## a-Si3N4 with 4.3 NH2/nm² and 4.3 NH/nm², RuO4 adsorbed on a full inhibitor layer of acetic acid (bound by AcOH + NH2* → C2H3O2* + NH3; 4.3 per nm²), 10 Pa gas pressure, 1.16 nm² cell
transition-state theory on rev-vdW-DF2//r2SCAN+rVV10 results
remark: not checked against measurements; one patch of a glass that a learned potential made; the slab has a lower form; with estimated vibrations
log10 of the equilibrium fractional coverage by the intact molecule, ignoring reactions (250 °C): -7.0

## clean Si0.5Ge0.5(100)-p(2×2) with buckled dimers, GeH4 adsorbed, 10 Pa gas pressure, 1.22 nm² cell
transition-state theory on optB88-vdW//r2SCAN+rVV10 results
remark: not checked against measurements; one random arrangement of the alloy
log10 of the equilibrium fractional coverage by the intact molecule, ignoring reactions (250 °C): -7.1

## clean ruthenium (0001) surface, tetrakis(ethylmethylamido)hafnium adsorbed on a full inhibitor layer of trimethoxy(propyl)silane (bound by Si(nPr)(OMe)3 → SiC6H15O3* + ½ H2; 1.9 per nm²), less one molecule per cell,, 10 Pa gas pressure, 1.57 nm² cell
transition-state theory on optB88-vdW//r2SCAN+rVV10 results
remark: not checked against measurements; the inhibitors move aside, over an unknown barrier; with estimated vibrations
log10 of the equilibrium fractional coverage by the intact molecule, ignoring reactions (250 °C): -1.3

## amorphous SiO2 surface bearing 4.1 OH groups per nm², tetrakis(dimethylamido)molybdenum adsorbed on a full inhibitor layer of (dimethylamino)trimethylsilane (bound by SiMe3(NMe2) + H* → SiC3H9* + C2H7N; 2.8 per nm²), less one molecule per cell,, 10 Pa gas pressure, 1.45 nm² cell
transition-state theory on rev-vdW-DF2//r2SCAN+rVV10 results
remark: not checked against measurements; one patch of a glass that a learned potential made; the slab has a lower form; with estimated vibrations
log10 of the equilibrium fractional coverage by the intact molecule, ignoring reactions (250 °C): -10.3

## bare W(110), bis(tert-butylimido)bis(dimethylamido)molybdenum adsorbed on a full inhibitor layer of 3-hexyne (bound by hexyne → C6H9* + ½ H2; 3.4 per nm²), 1.48 nm² cell, gas at 10 Pa
transition-state theory on rev-vdW-DF2//r2SCAN+rVV10 results
remark: not checked against measurements; its electronic state is in doubt; with estimated vibrations
log10 of the equilibrium fractional coverage by the intact molecule, ignoring reactions (250 °C): -9.8

## clean molybdenum (110) surface, Mo(CO)6 adsorbed on a full inhibitor layer of 2,2,6,6-tetramethyl-3,5-heptanedione (enol) (bound by Hthd → C11H19O2* + ½ H2; 1.3 per nm²), 10 Pa gas pressure, 1.54 nm² cell
transition-state theory on rev-vdW-DF2//r2SCAN+rVV10 results
remark: not checked against measurements; it binds more strongly between the inhibitors; with estimated vibrations
log10 of the equilibrium fractional coverage by the intact molecule, ignoring reactions (250 °C): -11.4

## amorphous Al2O3 with 7.2 OH per nm², H2 adsorbed on a full inhibitor layer of iodoethane (bound by EtI + H* → C2H5* + HI; 4.5 per nm²), 1.11 nm² cell, gas at 10 Pa
transition-state theory on optB88-vdW//r2SCAN+rVV10 results
remark: r2SCAN+rVV10 missed its lab check on layers' densities and losses; one patch of a glass that a learned potential made; the slab has a lower form
log10 of the equilibrium fractional coverage by the intact molecule, ignoring reactions (250 °C): -7.3

## bare Cu(111), tetrakis(ethylmethylamido)hafnium adsorbed on a full inhibitor layer of ethanol (bound by EtOH → C2H5O* + ½ H2; 4.7 per nm²), less one molecule per cell,, 1.48 nm² cell, gas at 10 Pa
transition-state theory on rev-vdW-DF2//r2SCAN+rVV10 results
remark: not checked against measurements; with estimated vibrations
log10 of the equilibrium fractional coverage by the intact molecule, ignoring reactions (250 °C): -9.6

## AlN(0001) with every outermost Al atom capped, 75% by NH2 and 25% by NH3, bis(2,4-dimethylpentadienyl)ruthenium adsorbed, 10 Pa gas pressure, 1.00 nm² cell
transition-state theory on rev-vdW-DF2//r2SCAN+rVV10 results
remark: not checked against measurements; the polar slab has an unscreened field
log10 of the equilibrium fractional coverage by the intact molecule, ignoring reactions (250 °C): -8.4

## TiN (100), bare, MoF6 adsorbed on a full inhibitor layer of butanethiol (bound by BuSH → C4H9S* + ½ H2; 5.6 per nm²), 10 Pa gas pressure, 1.78 nm² cell
transition-state theory on optB88-vdW//r2SCAN+rVV10 results
remark: not checked against measurements; its electronic state is in doubt; the adsorbed precursor is ionized, so this holds only at about one per cell; the reference layer relaxed to a lower form; with estimated vibrations
log10 of the equilibrium fractional coverage by the intact molecule, ignoring reactions (400 °C): -5.4

## amorphous Si2N2O with 1.7 NH2, 3.4 OH and 3.4 NH per nm², GeCl4 adsorbed, 1.18 nm² cell, gas at 10 Pa
transition-state theory on rev-vdW-DF2//r2SCAN+rVV10 results
remark: not checked against measurements; includes a surface proton's move; one patch of a glass that a learned potential made; the slab has a lower form
log10 of the equilibrium fractional coverage by the intact molecule, ignoring reactions (250 °C): -8.6

## amorphous Ta2O5 surface bearing 4.7 OH groups per nm², bis(ethylcyclopentadienyl)ruthenium adsorbed on a full inhibitor layer of bis(dimethylamino)dimethylsilane (bound by SiMe2(NMe2)2 + H* → SiC4H12N* + C2H7N; 3.1 per nm²), less one molecule per cell,, 10 Pa gas pressure, 1.27 nm² cell
transition-state theory on HSE06-D3(BJ)//r2SCAN+rVV10 results
remark: not checked against measurements; one patch of a glass that a learned potential made; the slab has a lower form; with estimated vibrations
log10 of the equilibrium fractional coverage by the intact molecule, ignoring reactions (250 °C): -7.4

## Si(100)-(2×1), with one OH and one H on each dimer, and every OH on the same side of the row, Mo(CO)6 adsorbed, 1.18 nm² cell, gas at 10 Pa
transition-state theory on r2SCAN+rVV10 results
remark: not checked against measurements
log10 of the equilibrium fractional coverage by the intact molecule, ignoring reactions (250 °C): -9.1

## clean platinum (111) surface, tetrakis(dimethylamido)hafnium adsorbed on a full inhibitor layer of trimethoxy(propyl)silane (bound by Si(nPr)(OMe)3 → SiC6H15O3* + ½ H2; 1.8 per nm²), less one molecule per cell,, 10 Pa gas pressure, 1.67 nm² cell
transition-state theory on rev-vdW-DF2//r2SCAN+rVV10 results
remark: not checked against measurements; with estimated vibrations
log10 of the equilibrium fractional coverage by the intact molecule, ignoring reactions (250 °C): 0.0

## amorphous HfO2 surface bearing 6.7 OH groups per nm², (cyclopentadienyl)tris(dimethylamido)hafnium adsorbed on a full inhibitor layer of benzenethiol (bound by PhSH + OH* → C6H5S* + H2O; 4.2 per nm²), 10 Pa gas pressure, 1.19 nm² cell
transition-state theory on ωB97M-V//r2SCAN+rVV10 results
remark: not checked against measurements; one patch of a glass that a learned potential made; with estimated vibrations
log10 of the equilibrium fractional coverage by the intact molecule, ignoring reactions (250 °C): -7.0

## native oxide of tungsten, modeled as amorphous WO3 with 4.1 OH per nm², tricarbonyl(trimethylenemethane)ruthenium adsorbed, 10 Pa gas pressure, 1.46 nm² cell
transition-state theory on HSE06-D3(BJ)//r2SCAN+rVV10 results
remark: not checked against measurements; one patch of a glass that a learned potential made
log10 of the equilibrium fractional coverage by the intact molecule, ignoring reactions (250 °C): -7.9

## amorphous TiO2 surface bearing 4.1 OH groups per nm², MoO2Cl2 adsorbed on a full inhibitor layer of ethanol (bound by EtOH + OH* → C2H5O* + H2O; 4.1 per nm²), 10 Pa gas pressure, 1.46 nm² cell
transition-state theory on optB88-vdW//r2SCAN+rVV10 results
remark: not checked against measurements; one patch of a glass that a learned potential made; with estimated vibrations
log10 of the equilibrium fractional coverage by the intact molecule, ignoring reactions (400 °C): -5.8

## Cu2O(100) with 5.6 bridging OH per nm² (a model of copper's native oxide), isopropoxodimethylaluminium adsorbed, 1.43 nm² cell, gas at 10 Pa
transition-state theory on HSE06-D3(BJ)//r2SCAN+rVV10 results
remark: not checked against measurements; includes a rearrangement of the surface
log10 of the equilibrium fractional coverage by the intact molecule, ignoring reactions (250 °C): 0.0